Calculated properties

Within transition-state theory on optB88-vdW//r²SCAN+rVV10 (no better than guessing on published processes), the initial uptake of MoO2Cl2 after the inhibitor (dimethylamino)trimethylsilane (100 Pa; a layer with a one-molecule gap in each cell wherever it stays) on bare TiC(100) vs. a-HfO2, σ(OH) = 6.7 nm⁻² (precursor at 10 Pa) (remark: r2SCAN+rVV10 missed its lab check on sticking probabilities; first steps on ideal surfaces, not a film's selectivity; one patch of a glass that a learned potential made; this approach missed its lab check on selectivity) is found to have a log₁₀(r(TiC(100))/r(HfO2)), T = 250 °C of 0.0.